Computed values

With r2SCAN, we obtain for orthorhombic Ti3CBi (Cmcm) an elastic stiffness constant C11 of 210 GPa, an elastic stiffness constant C12 of 101 GPa, an elastic stiffness constant C13 of 87.2 GPa, an elastic stiffness constant C22 of 112 GPa, an elastic stiffness constant C23 of 103 GPa and an elastic stiffness constant C33 of 254 GPa. Calculations on La3Pt2Ge4 (C2/m) with r2SCAN yield an elastic stiffness constant C44 of 45.5 GPa, an elastic stiffness constant C55 of 54.7 GPa, an elastic stiffness constant C66 of 42.3 GPa, an elastic stiffness constant C15 of -18.8 GPa, an elastic stiffness constant C25 of -15.6 GPa and an elastic stiffness constant C35 of -20.6 GPa. Calculations on triclinic Mn5NaS8 (P1) with r2SCAN yield an elastic stiffness constant C24 of 5.8 GPa, an elastic stiffness constant C25 of 0.8 GPa, an elastic stiffness constant C26 of 4.3 GPa, an elastic stiffness constant C34 of 3.9 GPa, an elastic stiffness constant C35 of -8.1 GPa and an elastic stiffness constant C36 of 1.6 GPa. With r2SCAN, we obtain for monoclinic La3Ca2N4 (C2/m) an elastic stiffness constant C46 of -1.0 GPa.